DFT results

Calculations on Li2Cu in I4/mmm (on the lattice of Ag2Cu) with HSE06 yield a lowest optical phonon at the zone centre (negative if imaginary) of 218.8 cm⁻¹.
Calculations on C3Ge2Si in Imm2 with GFN1-xTB (tight binding) yield a lowest optical phonon at the zone centre (negative if imaginary) of 148.2 cm⁻¹.
With PBEsol, we obtain for Cu2TaW in P-6m2 a lowest optical phonon at the zone centre (negative if imaginary) of 59.44 cm⁻¹.
With rigid-ion Morse (force field), we obtain for Sr2ZrSnO6 in C2/m a lowest optical phonon at the zone centre (negative if imaginary) of 46.02 cm⁻¹.
Calculations on ZnCs2F4 in I4/mmm with r2SCAN yield a lowest optical phonon at the zone centre (negative if imaginary) of 63.66 cm⁻¹, a mean electronic relative permittivity of 2.425, a long-wavelength refractive index (mean over directions) of 1.557 and a birefringence (extraordinary less ordinary index) of -0.009.
Calculations on ordered Zr0.5Ti0.5Te3 in Pm with r2SCAN+rVV10 yield a lowest optical phonon at the zone centre (negative if imaginary) of 36.73 cm⁻¹.
Calculations on Ag2InSnSb2 in R3m with PBEsol yield a lowest optical phonon at the zone centre (negative if imaginary) of 35.08 cm⁻¹.
Calculations on Ga3AlAs2Sb2 in R3m (-1% uniaxial strain along [1-100]) with GAM yield a lowest optical phonon at the zone centre (negative if imaginary) of 42.92 cm⁻¹.
Calculations on AlFe2Si in P4/mmm ((100) in-plane biaxial strain of -2.4%) with PBEsol yield a lowest optical phonon at the zone centre (negative if imaginary) of 228.5 cm⁻¹.
Calculations on Cu2MgBaP2 in P-3m1 ((11-20) in-plane biaxial strain of +0.5%) with r2SCAN yield a lowest optical phonon at the zone centre (negative if imaginary) of 83.82 cm⁻¹.
Calculations on Sn4SSeTe2 in R-3m (at 1.5 GPa) with r2SCAN yield a lowest optical phonon at the zone centre (negative if imaginary) of -48.31 cm⁻¹.
Calculations on IrKTe2 in P-3m1 with SevenNet-0 (machine-learned potential) yield a lowest optical phonon at the zone centre (negative if imaginary) of 64.03 cm⁻¹.